First-principles data

compound & space group & case & theory & density of states within about 0.2 eV of the Fermi level [states/eV per atom] & spin polarisation near the Fermi level [%] & largest spin moment on one atom [μB] \\
\hline
BaCr$_3$O$_4$ & Cmmm, #65 & using the BaMn$_3$O$_4$ cell parameters & r2SCAN & 0.273 & 79.19 & 3.561 \\